Computed values

a-SiO2 surface at a coverage of 4.1 OH/nm², band of the O-H stretch of hydrogen-bonded OH bonded to Si (the 2nd highest in wavenumber of 3 such; one mode per cell) at the reacting site after the step O-H* + Hf(NEtMe)4 → O-Hf(NEtMe)3* + HNEtMe, 1.5 nm² surface cell by rev-vdW-DF2 (remark: one small patch, and a learned potential made the glass; the product may have lower forms) -> mean length of the bonds involved in the stretch 0.997 Å
otherwise H-terminated Si(111), band of the symmetric P-H stretch of PH2 bonded to Si (one mode per cell) at the reacting site after the step PH3(g) → PH2* + H* (at two neighbouring top atoms (bare Si and bare Si)), 1.2 nm² surface cell by GGA-PBEsol (remark: the product may have lower forms) -> mean length of the bonds involved in the stretch 1.437 Å
β-Si3N4(0001) surface terminated with 6.0 NH2 and 6.0 NH per nm², band of the antisymmetric N-H stretch of weakly hydrogen-bonded NH2 bonded to Si (4 modes per cell) at the reacting site before the step N-MoF5* + NH3 → N-MoF4(NH2)* + HF (earlier: MoF6 binds at N-H and loses F as HF; one surface proton had also moved), 1.5 nm² surface cell by GGA-PBEsol -> mean length of the bonds involved in the stretch 1.021 Å